With RPBE at r2SCAN's lattice, we obtain for Cl incorporated on the O sublattice in m-O2Zr (charge -1, at a 3-fold site of O, C1 symmetry, atom: the defect's Cl, with 3 Zr and 8 O as neighbours) an Einstein frequency along the stiffest axis (all other atoms fixed) of 417 cm^-1. Calculations on a vacancy of Sc next to interstitial H in cubic Sc2O3 (space group Ia-3) (charge 0, C1 symmetry, atom: the defect's O, with 1 O and 3 Sc as neighbours) with r²SCAN yield an Einstein frequency along the stiffest axis (all other atoms fixed) of 614 cm^-1, an Einstein wavenumber along the intermediate principal axis (all other atoms fixed) of 446 cm^-1 and an Einstein-oscillator wavenumber ν̃_E for one atom vibrating along its axis of smallest force constant in an otherwise rigid lattice of 288 cm^-1. Calculations on Cl on C's site next to Mg on Si's site in 4H-SiC (space group P63mc) (4H polytype, charge 0, C1 symmetry, atom: the defect's Mg, with 3 C and 1 Cl as neighbours) with r²SCAN yield an Einstein frequency along the stiffest axis (all other atoms fixed) of 454 cm^-1, an Einstein wavenumber along the intermediate principal axis (all other atoms fixed) of 444 cm^-1 and an Einstein-oscillator wavenumber ν̃_E for one atom vibrating along its axis of smallest force constant in an otherwise rigid lattice of 351 cm^-1. With r²SCAN, we obtain for a N–N defect pair (N_S–N_S) in 2H-S2W (2H polytype, at the measured lattice, charge 0, Cs symmetry, atom: the other of the defect's two N, with 3 W as neighbours) an Einstein frequency along the stiffest axis (all other atoms fixed) of 599 cm^-1, an Einstein wavenumber along the intermediate principal axis (all other atoms fixed) of 585 cm^-1 and an Einstein-oscillator wavenumber ν̃_E for one atom vibrating along its axis of smallest force constant in an otherwise rigid lattice of 566 cm^-1.